Q: What does B3LYP-D4/C-PCM give for the third transition state in the aqueous cleavage of the Si-N bond of Si(OSiH3)(NH2)2-NHSiH3 (a cluster model of silicon oxynitride) by H2F3⁻ (3 further explicit waters, etchant at 1 mol/L, associative path; at this point: Si-F forms)?
A: The r(Si–N_leaving) is 1.735 Å, the imaginary-mode frequency ν<sub>i</sub> (magnitude) is 120 1/cm, the incipient Si–F bond length is 2.661 Å and the forming bond–leaving group bond angle is 86 deg.

Q: What does r2SCAN with semicore states give for an O atom (bonded to 1 In and 2 Ga at 1.88 to 2.15 Å) in amorphous 2:3:1 indium-gallium-zinc oxide (quenched, defect-free, sample ID 8) (remark: such values missed their lab check; a learned potential made the glass)?
A: The electric quadrupole coupling constant C_Q of the O-17 nucleus is 5.47 MHz.

Q: What does RPBE on rescaled rev-vdW-DF2 geometries give for the Sc_Si defect 3.5 Å beneath the Ni-terminated (100) surface of δ-Ni<sub>2</sub>Si (cell edges b₀ < a₀ < c₀) (remark: the same calculation in rev-vdW-DF2 missed its lab check on pure metals; the clean slab may be magnetic)?
A: The substitution energy E<sub>sub</sub> (Sc on the Si site, elemental solid reference states) is 0.91 eV.

Task: estimate the PBEsol ΔSCF on r2SCAN+rVV10 geometries result for a C atom (bonded to 2 H, C and Si) of intact adsorbed Si(nPr)(OMe)3 on clean Ru(0001) (θ = 0.63 nm⁻²) (remark: not checked against measurements).
Answer: core-level C 1s binding-energy shift (relative to C bonded to 2 H, C and Si in gaseous Si(nPr)(OMe)3, after adding the adsorbate-free surface's work function) -0.45 eV

Q: What does r²SCAN give for a Ga atom (bonded to 5 O; to 4 O without the defect; 2.59 Å from the defect) at interstitial H (charge -1; as a hydroxyl; nearest metals Ga at 2.4 Å, Ga at 2.6 Å, Zn at 2.6 Å, Ga at 2.7 Å and Zn at 2.9 Å) in amorphous GaZnO_x (Ga/Zn = 5/1) (remark: such values missed their lab check; a learned potential made the glass; metals trap two of the electrons; includes a lasting rearrangement of the glass)?
A: The ⁷¹Ga quadrupolar coupling constant C_Q is 26.3 MHz and the asymmetry parameter η of the electric field gradient tensor is 0.33.

Task: estimate the r2SCAN on HSE06 geometries result for a carbon–strontium defect pair (C<sub>O</sub>–Sr<sub>Zr</sub>) in baddeleyite (ZrO<sub>2</sub>) (charge +1, spin 1/2, on the O site with 3 Zr at a mean 2.09 Å, about C1 symmetry, nucleus: Zr with 7 O at 2.02 to 2.42 Å and 1 C at 2.77 Å, 2.77 Å from the atom with the most spin) (remark: this charge is never the stable one).
Answer: quadrupolar coupling constant of ⁹¹Zr -37.3 MHz and Voronoi spin population of the atom 0.034 electrons

Q: What does harmonic transition-state theory on rev-vdW-DF2 give for the reaction MoCp(CO)2(NO)* → MoCp(CO)(NO)* + CO* on Mo(321) precovered with 10.8 O per nm² (in-plane cell area 1.67 nm²) (remark: this method missed its lab check on clean surfaces' barriers; may be too fast, as any rise to the separated fragments isn't counted)?
A: The log10(k<sub>f</sub>/s⁻¹) at 200 °C is 3.3, the log10(k<sub>f</sub>/s⁻¹) at 300 °C is 5.0, the log10(k<sub>f</sub>/s⁻¹) at 400 °C is 6.1 and the common logarithm of the reaction probability per surface collision from the gas phase at 300 °C, layer blocking not included is 0.0.

Task: estimate the PBEsol result for Si diffusion along the coincidence interface of Cu(111) with Si-terminated 3C-SiC(111) (coincidence-site match of 13:9 surface cells, θ = 13.9°, SiC strain -1.4%, -1.4%) (remark: the same calculation in r2SCAN missed its lab check; an idealized interface; may depend on the cell's width).
Answer: Si interstitial(cy) migration barrier along [-101] 0.97 eV and Si interstitial(cy) migration barrier along [1-21] 0.97 eV

Task: estimate the rev-vdW-DF2//r2SCAN+rVV10 result for SiMe4 adsorbed on chlorinated rutile TiO2(110), with 2.6 terminal Cl and 2.6 bridging Cl per nm² (0.87 intact molecules per nm²) (remark: not checked against measurements; depends on the slab's thickness; at best metastable, as a reacted form is lower in r2SCAN+rVV10).
Answer: adsorption energy (negative if bound) -0.53 eV

Task: estimate the r²SCAN result for an O atom (bonded to 2 In and 1 Ga; to 2 In and 2 Ga without the defect; 3.78 Å from the defect) at an O vacancy holding one H (charge -1; as H on metal; the missing O was bonded to 1 In, 2 Ga and 1 Zn; nearest metals Ga at 1.8 Å, Ga at 2.2 Å, In at 2.5 Å, Ga at 3.0 Å and Zn at 3.2 Å) in amorphous 3:2:1 indium-gallium-zinc oxide (remark: not checked against measurements; a learned potential made the glass; it may ionize in a larger cell; metals trap two of the electrons, and in HSE06 such forms are almost never as stable as charge +1; includes a lasting rearrangement of the glass; without the cell's charged background, about 0.2 eV higher per unit of positive charge; with the core hole its sign may differ).
Answer: initial-state O 1s core-level shift (CLS) from the mean O binding energy in the defect-free film 0.01 eV and initial-state O 1s core-level shift (CLS) from the same atom's binding energy in the pristine structure -0.11 eV

Q: What does r2SCAN on r2SCAN+rVV10 geometries give for a C atom (bonded to H, O and 2 C) of intact adsorbed AlMe2(OiPr) on bare GaN (10-10) substrate (θ = 1.01 nm⁻²) (remark: at best metastable, as a reacted form is lower)?
A: The ground-state Bader charge of C is 0.48 e, the Bader charge on core-ionised C, counting the hole's positive charge is -0.59 e and the Bader electrons gained by the adsorbate upon core-hole creation (overestimates the charge transfer) is 0.14.

Task: estimate the r2SCAN+rVV10 result for the band of the bend of SiH bonded to three C (8 modes per cell) at the reacting site after the step Si-H* + Hf(NMe2)4 → Si-Hf(NMe2)3* + HNMe2 on 4H-SiC(0001), with one H on each top Si atom (1.0 nm² cell) (remark: not checked against measurements; the product may have lower forms; less sure, as it couples to atoms that were held).
Answer: surface-normal component of the infrared intensity per cell 1.4 km/mol

Task: estimate the r2SCAN molecular dynamics result for the P primary knock-on atom (PKA) in InP (indium phosphide) (#216) (struck atom coordinated to 4 In, 144 atoms per cell, 0 K, momentum transfer along [0.75 0.4 1], 54° off the direction to a bonded atom, P lying 3.9 Å downrange at a lateral offset of 1.4 Å) (remark: not checked against measurements; may be off, as a trajectory didn't conserve energy well; from the kinematics of one head-on collision with a free atom).
Answer: minimum incident H ion energy to transfer the threshold displacement energy (any surviving defect) 85.2 eV, minimum incident He ion energy to transfer the threshold displacement energy (any surviving defect) 25.7 eV, minimum incident B ion energy to transfer the threshold displacement energy (any surviving defect) 13.6 eV, minimum incident F ion energy to transfer the threshold displacement energy (any surviving defect) 11.0 eV, minimum incident Ar ion energy to transfer the threshold displacement energy (any surviving defect) 10.6 eV and minimum incident As ion energy to transfer the threshold displacement energy (any surviving defect) 12.6 eV

Task: estimate the r2SCAN ΔSCF on r2SCAN+rVV10 geometries result for a Si atom (bonded to H and 3 Cl, and to N of the surface) of intact adsorbed SiHCl3 on bare AlN (10-10) substrate (θ = 1.08 nm⁻²) (remark: its lab check passed, but had no case like this; partly dissociated, with a bond stretched by over 18%; at best metastable, as a reacted form is lower).
Answer: Si 2p3/2 core-level binding energy (CLBE, from the surface's pre-adsorption vacuum level, aligned to one measured peak) 107.97 eV

Task: estimate the PBEsol result for 5-atom Mg cluster on α-cristobalite SiO<sub>2</sub>(101) with 4.9 F per 100 Å² (before reaction with the surface) (remark: the same calculation in r2SCAN+rVV10 missed its lab check; the flat form may be barely stable, or a saddle; the flat form isn't level).
Answer: energy of the non-flat (heaped or upright) geometry referenced to the flat-lying geometry -0.76 eV

Q: What does r²SCAN give for a scandium–vacancy defect pair (Sc<sub>Hf</sub>–V<sub>O</sub>) in o-HfO<sub>2</sub> (#29) (lowest-energy configuration for each charge state) (remark: not checked against measurements)?
A: The charge-state transition level (+1/0) referenced to the VBM is 3.26 eV, the d(E<sub>T</sub> − E<sub>V</sub>)/dp, +1/0 level is -6 meV/GPa and the pressure coefficient of E<sub>C</sub> − ε(+1/0) is 17 meV/GPa.